{"compound": "hydroxylated monoclinic HfO₂(1̄11) surface (2.3 terminal OH/nm², 2.3 bridging OH/nm²)", "system": "surface Hf atom (bonded to 6 O, and to F of the adsorbate; 1.6 Å below the adsorbate-free surface's top heavy atom; one of 2 alike) beside intact adsorbed WF6, 0.76 nm⁻² coverage", "method": "HSE06 ΔSCF on r2SCAN+rVV10 geometries", "remark": "its lab check passed, but had no case like this; its calibration, in a metal, may not carry over; less sure for a transition metal in a compound", "Hf 4f7/2 BE (vs. E_vac of the adsorbate-free surface, one-point calibration to experiment) [eV]": 21.64}